Compound; Symmetry; System; Functional; Result; observed
GaBN2; P-4m2, tetragonal; -; r2SCAN meta-GGA; electron effective mass m* 0.46 m0; -
Hf3Zr3Ti2O16; C2, monoclinic; -0.5% (010) biaxial strain; DFT (PBE); "lattice constant a 11.45 Å; cell length b 5.090 Å; lattice parameter c 10.06 Å; theoretical density 7.204 g/cm3; average distance from each atom to its closest neighbor 1.983 Å; minimum first-shell distance around Ti 1.839 Å"; -
fcc Pt; -; -; WC; "DOS near EF (about ±0.2 eV) 1.771 states/eV per atom; average electron speed at the Fermi level 4.342 10⁵ m/s"; -
WZ GaAs; -; -; r2SCAN meta-GGA; harmonic mean of the directional hole effective masses 0.141 m0; GaAs (zincblende, F-43m): hole mass 0.47 m_e (300 K)